Simulation summary

crystal, space group, case, functional, volume [Å³ per atom]
A15 RhCr₃, -, -1% biaxial strain in the (001) plane, r2SCAN+SOC, 12.0
GaIrRuCr, "R3m, no. 160", +1% uniaxial strain along [1-100], r2SCAN meta-GGA, 13.5
NbBaS₃, "Pm3̄m, no. 221", +1.5% biaxial strain in the (001) plane, MS-PBEl, 23.9
D03 AlCu₃, -, +1.5% biaxial strain in the (110) plane, SCAN+rVV10, 12.0